OFR2 run on ScZrP2 in R-3m, no. 166, Ti-on-Zr substitution, 1/7 substitution (remark: doubtful: it includes the strain energy of another functional's geometry) finished: ΔE_sub = 0.79 eV